Formula & Space group & System & Theory & Remark & Result \\
\hline
LaIr2As2 & P4/nmm & r2SCAN structure & LAK & - & Sharvin conductance per unit area through the (001) plane 0.257 ×10¹⁵ S/m²; Sharvin conductance per unit area through the (100) plane 0.396 ×10¹⁵ S/m²; Sharvin conductance per unit area through the (110) plane 0.376 ×10¹⁵ S/m²; Sharvin conductance per unit area through the (101) plane 0.390 ×10¹⁵ S/m²; Sharvin conductance per unit area through the (111) plane 0.374 ×10¹⁵ S/m² \\
Nb7B6C3 & Cmmm & r2SCAN structure, axes a < c < b & HSE06 & - & Sharvin conductance per unit area through the (111) plane 0.329 ×10¹⁵ S/m² \\
Ca4Rh3H12 & Im-3m & r2SCAN structure & PBEsol & - & Sharvin conductance per unit area through the (001) plane 0.341 ×10¹⁵ S/m²; Sharvin conductance per unit area through the (110) plane 0.417 ×10¹⁵ S/m²; Sharvin conductance per unit area through the (111) plane 0.463 ×10¹⁵ S/m² \\
Mo2BC & Cmcm & r2SCAN structure, axes c < a < b & r²SCAN & the lattice has imaginary phonons at 295 K in one or more functionals & Sharvin conductance per unit area through the (111) plane 0.757 ×10¹⁵ S/m² \\
TaPd2 intermetallic & Immm & r2SCAN structure, axes a < b < c & LAK & - & Sharvin conductance per unit area through the (111) plane 0.873 ×10¹⁵ S/m² \\
face-centered cubic K & - & r2SCAN structure & PBEsol & - & Sharvin conductance per unit area through the (001) plane 0.326 ×10¹⁵ S/m²; Sharvin conductance per unit area through the (110) plane 0.327 ×10¹⁵ S/m²; Sharvin conductance per unit area through the (111) plane 0.326 ×10¹⁵ S/m² \\
weberite-type Ag2Te2O7 & - & r2SCAN structure, axes a < c < b & r2SCAN + spin-orbit coupling & its Fermi surface is small, so slight doping could change this greatly; it has a gap, or nearly one, in some functional, so may be no metal & Sharvin conductance per unit area through the (111) plane 0.0246 ×10¹⁵ S/m² \\
K3Au5Pb & Imma & r2SCAN structure, axes a < c < b & r2SCAN + spin-orbit coupling & - & Sharvin conductance per unit area through the (001) plane 0.102 ×10¹⁵ S/m²; Sharvin conductance per unit area through the (100) plane 0.195 ×10¹⁵ S/m²; Sharvin conductance per unit area through the (010) plane 0.0860 ×10¹⁵ S/m²; Sharvin conductance per unit area through the (110) plane 0.191 ×10¹⁵ S/m²; Sharvin conductance per unit area through the (101) plane 0.176 ×10¹⁵ S/m²; Sharvin conductance per unit area through the (011) plane 0.101 ×10¹⁵ S/m² \\
magnesium copper silicide Mg2Cu3Si & P63/mmc & r2SCAN structure & LAK & - & Sharvin conductance per unit area through the (0001) plane 0.655 ×10¹⁵ S/m²; Sharvin conductance per unit area through the (10-10) plane 0.397 ×10¹⁵ S/m²; Sharvin conductance per unit area through the (11-20) plane 0.415 ×10¹⁵ S/m²; Sharvin conductance per unit area through the (10-11) plane 0.485 ×10¹⁵ S/m² \\
D019 Al3Y & - & - & r2SCAN + spin-orbit coupling & not checked against measurements & Sharvin conductance per unit area through the (0001) plane 0.566 ×10¹⁵ S/m²; Sharvin conductance per unit area through the (10-10) plane 0.308 ×10¹⁵ S/m²; Sharvin conductance per unit area through the (11-20) plane 0.317 ×10¹⁵ S/m²; Sharvin conductance per unit area through the (10-11) plane 0.485 ×10¹⁵ S/m²; average Sharvin conductance per unit area over all plane orientations 0.416 ×10¹⁵ S/m² \\
LuCoGa5 intermetallic & P4/mmm & r2SCAN structure & PBEsol & - & Sharvin conductance per unit area through the (001) plane 0.363 ×10¹⁵ S/m²; Sharvin conductance per unit area through the (100) plane 0.498 ×10¹⁵ S/m²; Sharvin conductance per unit area through the (110) plane 0.541 ×10¹⁵ S/m²; Sharvin conductance per unit area through the (101) plane 0.486 ×10¹⁵ S/m²; Sharvin conductance per unit area through the (111) plane 0.517 ×10¹⁵ S/m² \\
CaCu5-type SrCu5 & - & - & LAK & not checked against measurements & Sharvin conductance per unit area through the (0001) plane 0.846 ×10¹⁵ S/m²; Sharvin conductance per unit area through the (10-10) plane 0.575 ×10¹⁵ S/m²; Sharvin conductance per unit area through the (11-20) plane 0.600 ×10¹⁵ S/m²; Sharvin conductance per unit area through the (10-11) plane 0.803 ×10¹⁵ S/m²; average Sharvin conductance per unit area over all plane orientations 0.711 ×10¹⁵ S/m² \\
lithium palladium antimonide Li2PdSb & F-43m & r2SCAN structure & LAK & - & Sharvin conductance per unit area through the (001) plane 0.622 ×10¹⁵ S/m²; Sharvin conductance per unit area through the (110) plane 0.631 ×10¹⁵ S/m²; Sharvin conductance per unit area through the (111) plane 0.660 ×10¹⁵ S/m² \\
L12 ScPd3 & Pm-3m & r2SCAN structure & PBEsol & - & Sharvin conductance per unit area through the (001) plane 0.603 ×10¹⁵ S/m²; Sharvin conductance per unit area through the (110) plane 0.658 ×10¹⁵ S/m²; Sharvin conductance per unit area through the (111) plane 0.692 ×10¹⁵ S/m² \\
niobium palladium arsenide Nb5Pd4As4 & I4/m & r2SCAN structure & r2SCAN + spin-orbit coupling & - & Sharvin conductance per unit area through the (001) plane 0.324 ×10¹⁵ S/m²; Sharvin conductance per unit area through the (100) plane 0.271 ×10¹⁵ S/m²; Sharvin conductance per unit area through the (110) plane 0.269 ×10¹⁵ S/m²; Sharvin conductance per unit area through the (101) plane 0.320 ×10¹⁵ S/m²; Sharvin conductance per unit area through the (111) plane 0.315 ×10¹⁵ S/m² \\
CuPtAsS2 & Cmc21 & r2SCAN structure, axes a < c < b & PBEsol & its Fermi surface is small, so slight doping could change this greatly; it has a gap, or nearly one, in some functional, so may be no metal & Sharvin conductance per unit area through the (001) plane 0.0392 ×10¹⁵ S/m²; Sharvin conductance per unit area through the (100) plane 0.0455 ×10¹⁵ S/m²; Sharvin conductance per unit area through the (010) plane 0.0324 ×10¹⁵ S/m²; Sharvin conductance per unit area through the (110) plane 0.0452 ×10¹⁵ S/m²; Sharvin conductance per unit area through the (101) plane 0.0440 ×10¹⁵ S/m²; Sharvin conductance per unit area through the (011) plane 0.0386 ×10¹⁵ S/m² \\
vanadium nitride V8N & P42/mnm & r2SCAN structure & HSE06 & - & Sharvin conductance per unit area through the (001) plane 1.02 ×10¹⁵ S/m²; Sharvin conductance per unit area through the (100) plane 0.594 ×10¹⁵ S/m²; Sharvin conductance per unit area through the (110) plane 0.612 ×10¹⁵ S/m²; Sharvin conductance per unit area through the (101) plane 0.985 ×10¹⁵ S/m²; Sharvin conductance per unit area through the (111) plane 0.957 ×10¹⁵ S/m² \\
Ir & - & r2SCAN structure & LAK & - & Sharvin conductance per unit area through the (001) plane 1.99 ×10¹⁵ S/m²; Sharvin conductance per unit area through the (110) plane 1.98 ×10¹⁵ S/m²; Sharvin conductance per unit area through the (111) plane 1.86 ×10¹⁵ S/m² \\
ZrBi2 intermetallic & Pnnm & r2SCAN structure, axes c < a < b & r2SCAN + spin-orbit coupling & without dispersion, so weakly bound layers or chains may lie too far apart & Sharvin conductance per unit area through the (111) plane 0.0837 ×10¹⁵ S/m² \\
beta-LiSn & I41/amd & r2SCAN structure & r²SCAN & - & Sharvin conductance per unit area through the (001) plane 0.377 ×10¹⁵ S/m²; Sharvin conductance per unit area through the (100) plane 0.369 ×10¹⁵ S/m²; Sharvin conductance per unit area through the (110) plane 0.390 ×10¹⁵ S/m²; Sharvin conductance per unit area through the (101) plane 0.371 ×10¹⁵ S/m²; Sharvin conductance per unit area through the (111) plane 0.390 ×10¹⁵ S/m² \\
rock-salt TiC & - & - & r²SCAN & not checked against measurements & Sharvin conductance per unit area through the (001) plane 0.303 ×10¹⁵ S/m²; Sharvin conductance per unit area through the (110) plane 0.320 ×10¹⁵ S/m²; Sharvin conductance per unit area through the (111) plane 0.333 ×10¹⁵ S/m²; average Sharvin conductance per unit area over all plane orientations 0.322 ×10¹⁵ S/m² \\
lutetium germanide LuGe2 & Cmcm & - & LAK & not checked against measurements & Sharvin conductance per unit area through the (111) plane 0.630 ×10¹⁵ S/m²; average Sharvin conductance per unit area over all plane orientations 0.577 ×10¹⁵ S/m² \\
ZrGa2-type Al2Ti & - & r2SCAN structure, axes a < c < b & LAK & - & Sharvin conductance per unit area through the (001) plane 0.331 ×10¹⁵ S/m²; Sharvin conductance per unit area through the (100) plane 0.471 ×10¹⁵ S/m²; Sharvin conductance per unit area through the (010) plane 0.399 ×10¹⁵ S/m²; Sharvin conductance per unit area through the (110) plane 0.458 ×10¹⁵ S/m²; Sharvin conductance per unit area through the (101) plane 0.423 ×10¹⁵ S/m²; Sharvin conductance per unit area through the (011) plane 0.339 ×10¹⁵ S/m² \\
bismuth rhenium oxide BiReO4 & Cmcm & r2SCAN structure, axes a < c < b & r²SCAN & - & Sharvin conductance per unit area through the (111) plane 0.438 ×10¹⁵ S/m² \\
zirconium nickel oxide Zr3NiO & Cmcm & r2SCAN structure, axes a < c < b & HSE06 & - & Sharvin conductance per unit area through the (111) plane 0.464 ×10¹⁵ S/m² \\
SrPd5 & P6/mmm & - & HSE06 & not checked against measurements; this method has a lower state, which isn't used & Sharvin conductance per unit area through the (0001) plane 0.767 ×10¹⁵ S/m²; Sharvin conductance per unit area through the (10-10) plane 0.525 ×10¹⁵ S/m²; Sharvin conductance per unit area through the (11-20) plane 0.528 ×10¹⁵ S/m²; Sharvin conductance per unit area through the (10-11) plane 0.738 ×10¹⁵ S/m²; average Sharvin conductance per unit area over all plane orientations 0.663 ×10¹⁵ S/m² \\
MnP-type NiSi & Pnma & r2SCAN structure, axes b < a < c & r²SCAN & - & Sharvin conductance per unit area through the (111) plane 0.612 ×10¹⁵ S/m² \\
YAuSn intermetallic & P63mc & r2SCAN structure & HSE06 & - & Sharvin conductance per unit area through the (0001) plane 0.0441 ×10¹⁵ S/m²; Sharvin conductance per unit area through the (10-10) plane 0.0692 ×10¹⁵ S/m²; Sharvin conductance per unit area through the (11-20) plane 0.0712 ×10¹⁵ S/m²; Sharvin conductance per unit area through the (10-11) plane 0.0655 ×10¹⁵ S/m² \\
SrPtGe3 & I4mm & r2SCAN structure & LAK & - & Sharvin conductance per unit area through the (001) plane 0.367 ×10¹⁵ S/m²; Sharvin conductance per unit area through the (100) plane 0.449 ×10¹⁵ S/m²; Sharvin conductance per unit area through the (110) plane 0.442 ×10¹⁵ S/m²; Sharvin conductance per unit area through the (101) plane 0.445 ×10¹⁵ S/m²; Sharvin conductance per unit area through the (111) plane 0.441 ×10¹⁵ S/m² \\
ZrNbP & Pnma & r2SCAN structure, axes b < a < c & PBEsol & - & Sharvin conductance per unit area through the (111) plane 0.395 ×10¹⁵ S/m² \\
Heusler ScPd2Ga & - & r2SCAN structure & HSE06 & the lattice has imaginary phonons at 295 K in one or more functionals & Sharvin conductance per unit area through the (001) plane 0.731 ×10¹⁵ S/m²; Sharvin conductance per unit area through the (110) plane 0.799 ×10¹⁵ S/m²; Sharvin conductance per unit area through the (111) plane 0.851 ×10¹⁵ S/m² \\
hafnium nickel silicide Hf3Ni2Si3 & Cmcm & r2SCAN structure, axes a < b < c & r²SCAN & - & Sharvin conductance per unit area through the (001) plane 0.446 ×10¹⁵ S/m²; Sharvin conductance per unit area through the (100) plane 0.315 ×10¹⁵ S/m²; Sharvin conductance per unit area through the (010) plane 0.448 ×10¹⁵ S/m²; Sharvin conductance per unit area through the (110) plane 0.345 ×10¹⁵ S/m²; Sharvin conductance per unit area through the (101) plane 0.332 ×10¹⁵ S/m²; Sharvin conductance per unit area through the (011) plane 0.442 ×10¹⁵ S/m² \\